First-principles data

We ran PBE on a sheet of Zr3Se4S2 (remark: doubtful: it includes the strain energy of another functional's geometry) and found that its E$_{mix}$ (reference: ZrSe$_{2}$ and ZrS$_{2}$ sheets of the same type) is -1.160 meV atom⁻¹.